| compound | symmetry | theory | mean imaginary part of the interband dielectric function from 800 to 2500 nm |
|---|---|---|---|
| Au-Zn-In compound Au₆Zn₂In | C2/m, no. 12 | r²SCAN | 49 |
| Zr₂SnC MAX phase | - | r²SCAN | 22 |
| FePt2 | P-62m | r²SCAN | 36 |
| HfPdAl2 | Cmcm | r²SCAN | 25 |